crystal  system  theory  remark  log10 of the frequency factor for reaction of the adsorbed molecule in s⁻¹ at 250 °C  base-10 logarithm of the unimolecular rate constant from the adsorbed state in s⁻¹ at 250 °C
amorphous HfO2 film surface with an areal OH density of 6.7/nm²  reaction O-H* + HfCpCl3 → O-HfCl3* + CpH (HfCpCl3 = trichloro(cyclopentadienyl)hafnium) at a full inhibitor layer of (dimethylamino)trimethylsilane (bound by SiMe3(NMe2) + H* → SiC3H9* + C2H7N; 2.5 per nm²), at a gas pressure of 10 Pa, in a 1.19 nm² simulation cell  transition-state theory on r2SCAN+rVV10  not checked against measurements; one patch of a glass that a learned potential made; with estimated vibrations  10.7  -3.9